DFT results

According to r2SCAN+rVV10, a surface Ga atom (bonded to 5 O; 1.7 Å below the adsorbate-free surface's top heavy atom) beside reacted SiHMe3 (split into C3H9Si (on O) and H (on Ga)) on bare β-Ga2O3 (010) surface (θ = 0.73 nm⁻²) (remark: the surface is metastable, as it has a lower form; other products may be lower) has a shortest Ga–O bond length of 1.86 Å and a largest bond length d(Ga–O) of 2.10 Å. At the r2SCAN+rVV10 level, a surface Ga atom (bonded to 4 O, and to O of the adsorbate; 1.1 Å below the adsorbate-free surface's top heavy atom) beside the adsorbed product of the step O-TiCl3* + H2O → O-TiCl2(OH)* + HCl (earlier: TiCl4 binds at O-H and loses Cl as HCl) on InGaZnO4 (amorphous, 6.9 surface OH per nm²) (θ = 0.86 nm⁻²) (remark: one small patch, and a learned potential made the glass; the surface is metastable, as it has a lower form; the product may have lower forms) shows a shortest Ga–O bond length of 1.84 Å, a largest bond length d(Ga–O) of 1.99 Å and a surface–adsorbate Ga–O bond length of 1.92 Å.